Simulation summary

Formula, System, Theory, Remark, Result
[Pd(C5H7O2)(H2O)2]⁺ cation in water, "square planar, singlet, ligand bound by 2 carbonyl O; ligand, in any protonation state: acetylacetonate", ωB97M-V/SMD//B3LYP-D4 with 12 explicit outer waters, -, total intrinsic atomic orbital charge on the outer waters 0.28 e
bare (111) surface of Cu2O, "ordered monolayer of the carboxylic acid C7H6O2 (R-COOH → RCOO* + H*, R = phenyl, H* on a surface anion)", BEEF-vdW on rev-vdW-DF2 geometries, "not checked against measurements; a non-stoichiometric surface may be more stable; a small difference, which magnifies errors; at one density or more, not every molecule is bonded to the surface; at one density or more, protons moved, so the layer isn't quite the equation's product; at one density or more, includes a rearrangement of the surface", "reaction energy per added molecule (on going from 3.23 to 4.84 per nm², negative if favourable) -0.6 eV"